Compound, Symmetry, System, experiment, Method, Remark, Result
AlSiS, R-3m, "temperature: 300, mass of: S, mass: 79.0", -, "Boltzmann equation in r2SCAN+D4, with S's mass set to 79", -, "share of the lattice thermal conductivity that is tunnelling between modes at 300 K by the Boltzmann equation in r2SCAN, with one element's mass changed 0.23 %; share of the heat-carrying phonons' scattering that is by four-phonon collisions at 300 K by the Boltzmann equation in r2SCAN, with one element's mass changed 6.3 %; free path beyond which half of the heat is carried at 300 K by the Boltzmann equation in r2SCAN, with one element's mass changed 89.2 nm; lattice thermal conductivity along a at 300 K by the Boltzmann equation in r2SCAN, with one element's mass changed 39.74 W/(m K); lattice thermal conductivity along b at 300 K by the Boltzmann equation in r2SCAN, with one element's mass changed 39.74 W/(m K); lattice thermal conductivity along c at 300 K by the Boltzmann equation in r2SCAN, with one element's mass changed 2.30 W/(m K)"
Hg5Pb, Pmmn, -, -, "r2SCAN+rVV10, for the best-conducting or the mean polarisation", -, energy of the lowest plasmon for the best-conducting or the mean polarisation 9.36 eV
Sc₂GeTe₄, R3̄m, -, -, HSE06, -, calculated least direct gap 1.53 eV
intermetallic Zr₂CdTl, Cmmm, -, -, r2SCAN, -, volume 21.9 Å³/atom
cerium telluride (CeTe), Fm3̄m, -, formation enthalpy = -72 kcal/mol (298 K), r2SCAN, -, formation energy -1.72 eV/atom
ZnCu₂GeTeS₃, P1, "temperature: 600, bands: hse06, carriers: electrons, doping: 19", -, r2SCAN's bands fitted to HSE06's (with spin-orbit coupling), -, "band gap of the bands used, in HSE06 with spin-orbit coupling 1.58 eV"
intermetallic MgPd₂In₃, P4̄m2, spin-orbit: if heavy, -, r2SCAN, -, "logarithmic mean energy of the phonons that couple in r2SCAN, with any correction for spin-orbit coupling 11.1 meV; product of λ and the phonons' mean square energy in r2SCAN, with any correction for spin-orbit coupling 68 meV²"
lead zirconium oxide (PbZrO₄), I4₁/a, -, -, r2SCAN+rVV10, -, density 8.32 g/cm³; energy above competing phases 38 meV/atom; cohesive energy 5.79 eV/atom
LaTeCl, P4/nmm, "temperature: 300, grain: 20, mass of: Te, mass: 32.0", -, "Boltzmann equation in the hybrid HSE06, with Te's mass set to 32", -, "mean lattice thermal conductivity in grains of 20 nm at 300 K by the Boltzmann equation in HSE06, with one element's mass changed 1.79 W/(m K)"
Ti2GaSi3, Amm2, -, -, r2SCAN, -, "resistivity at 300 K of a square wire 8 nm wide in r2SCAN, with any correction for spin-orbit coupling 27.7 μΩ cm; Drude lifetime of the electrons at 300 K in r2SCAN, with any correction for spin-orbit coupling 20.6 fs; phonon-limited resistivity at 77 K by Ziman's formula in r2SCAN, with any correction for spin-orbit coupling 1.39 μΩ cm; plasma energy in r2SCAN, with any correction for spin-orbit coupling 3.58 eV; rise of the phonon-limited resistivity with temperature at 300 K 0.417 % per K; ratio of the highest to the lowest resistivity by direction in r2SCAN, with any correction for spin-orbit coupling 2.95"
ordered TiGe₀.₂₅Si₁.₇₅, I2₁2₁2₁, -, -, r2SCAN, -, phonon-limited resistivity at 300 K 14.0 μΩ cm
calcium lead selenide (Ca₃PbSe₄), Pmmm, -, -, "derived from AMSET without the carriers' screening of phonons (r2SCAN's bands fitted to HSE06's, with spin-orbit coupling), and from the phonons' Boltzmann equation (r2SCAN+rVV10)", -, peak figure of merit with electrons at 600 K for the lattice scaled from 300 K 0.397
phenacite-type Ge₃N₄, -, -, -, DD-RSH-CAM with spin-orbit coupling, -, calculated excess of the least direct gap over the band gap by DD-RSH-CAM 0.00 eV
half-Heusler SnRhTa, -, "temperature: 600, carriers: holes, doping: 19", -, r2SCAN, -, mobility of holes at 600 K by AMSET along the second-best axis 14 cm²/(V s); share of polar phonons in the pure crystal's scattering of holes at 600 K 83 %; rate at which polar phonons scatter holes in the pure crystal at 600 K 77.1 per ps; mobility with 10¹⁹ holes per cm³ at 600 K by AMSET 12 cm²/(V s); conductivity with 10¹⁹ holes per cm³ at 600 K by AMSET 19 S/cm; peak power factor with holes at 600 K by AMSET along the best axis 84.5 μW/(cm K²)
erbium thallium sulfide (Er₃TlS), Pnma, (301) face, -, r2SCAN, -, surface energy 1.09 J/m2
orthorhombic MgGeN2, Pna21, -, -, "r2SCAN+rVV10 with the gap of HSE06, with independent particles", -, highest principal long-wave refractive index 2.10; energy of the single oscillator that stands for its dispersion 8.8 eV
CdInAsS, R3m, -, -, vdW-DF-cx, -, density 5.19 g/cm³; energy above competing phases 19 meV/atom
elpasolite GaNaRb₂F₆, -, -, -, HSE06, -, calculated band gap 8.49 eV
calcium magnesium fluoride (CaMgF₄), C2/c, -, -, r2SCAN, -, lattice thermal conductivity along a at 300 K by the Boltzmann equation in r2SCAN 4.86 W/(m K); lattice thermal conductivity along b at 300 K by the Boltzmann equation in r2SCAN 3.52 W/(m K); lattice thermal conductivity along c at 300 K by the Boltzmann equation in r2SCAN 4.82 W/(m K); free path beyond which half of the heat is carried at 300 K by the Boltzmann equation in r2SCAN 12.1 nm; mean lattice thermal conductivity with one isotope of each element at 300 K by the Boltzmann equation in r2SCAN 4.30 W/(m K); share of the heat-carrying phonons' scattering that is by four-phonon collisions at 300 K by the Boltzmann equation in r2SCAN 8.2 %
NaSbI₄, C2/m, -, -, phonons at Γ and the response to a field (r2SCAN+rVV10), -, "static permittivity, as AMSET was given it 43.6; polar phonon's effective energy 18 meV"
Rh₆ScSiP₃, P6̄, -, -, r2SCAN, -, density 8.43 g/cm³; energy above competing phases 5 meV/atom; cohesive energy 5.68 eV/atom; states at Fermi level 0.57 per eV per atom
Mo₃VFeMgO₁₄, P1, "temperature: 300, grain: 50", -, r2SCAN+U, without scattering by spins, lattice thermal conductivity in its best direction at 300 K by the Boltzmann equation in r2SCAN+U 1.36 W/(m K); mean lattice thermal conductivity with one isotope of each element at 300 K by the Boltzmann equation in r2SCAN+U 1.04 W/(m K); lattice thermal conductivity along a at 300 K by the Boltzmann equation in r2SCAN+U 1.14 W/(m K); lattice thermal conductivity along b at 300 K by the Boltzmann equation in r2SCAN+U 0.81 W/(m K); lattice thermal conductivity along c at 300 K by the Boltzmann equation in r2SCAN+U 1.17 W/(m K)
intermetallic Ag₃Al, P6₃/mmc, (101̄0) face, -, r2SCAN, -, work function 4.54 eV
Sc₂SbO, Pmmn, -, -, PBEsol, relaxed again into space group P4/nmm, logarithmic mean energy of the phonons that couple 18.7 meV; London penetration depth without defects 68 nm; coherence length without defects 3509 nm; product of λ and the phonons' mean square energy 267 meV²
Ta8Al, I4/mmm, -, -, r2SCAN+D4, -, volume 17.8 Å³/atom
bismuth tantalum oxide (Bi₄Ta₂O₁₁), P1̄, -, -, r2SCAN+rVV10, -, formation energy -2.15 eV/atom
Ba₂OTe, P4/nmm, -, -, HSE06, -, "complexity factor of the electrons in HSE06 1.2; electron mass in HSE06, in the lightest direction 0.30 mₑ; electron mass in HSE06, in the heaviest direction 0.96 mₑ; least vertical distance from the electrons' band to the next, near its edge, in HSE06 0.80 eV; assured complexity factor of the electrons in HSE06 1.2; assured density-of-states mass of the electrons in HSE06 0.43 mₑ"
AgZn2GaS4, I-4, -, -, r2SCAN+rVV10, -, net magnetic moment 0.00 μB/atom
intermetallic LiSc₅Cd₆, Immm, -, -, r2SCAN with the coupling to phonons, -, "Sommerfeld coefficient γ in r2SCAN, with any correction for spin-orbit coupling 28.19 mJ/(mol K²)"
HgMoO4, C2/c, "temperature: 300, mass of: Hg, mass: 45.0", -, "Boltzmann equation in r2SCAN, with Hg's mass set to 45", -, "mean lattice thermal conductivity at 300 K by the Boltzmann equation in r2SCAN, with one element's mass changed 3.70 W/(m K); lattice thermal conductivity in its best direction at 300 K by the Boltzmann equation in r2SCAN, with one element's mass changed 6.34 W/(m K); lattice thermal conductivity in its worst direction at 300 K by the Boltzmann equation in r2SCAN, with one element's mass changed 1.89 W/(m K); ratio of the best direction's lattice thermal conductivity to the worst's at 300 K by the Boltzmann equation in r2SCAN, with one element's mass changed 3.35; mean lattice thermal conductivity with one isotope of each element at 300 K by the Boltzmann equation in r2SCAN, with one element's mass changed 3.73 W/(m K); mean width of the phonons, as a share of their frequency, at 300 K by the Boltzmann equation in r2SCAN, with one element's mass changed 2.28 %"
CaK₂P₂O₆, C2/m, -, -, a thermal average over PBEsol's bands (fitted to HSE06's), -, electrons' conductivity mass on HSE06's bands 0.699 mₑ
ScCo2B2, I4/mmm, -, -, r2SCAN, -, density 6.07 g/cm³; energy above competing phases -12 meV/atom; cohesive energy 5.73 eV/atom; states at Fermi level 0.36 per eV per atom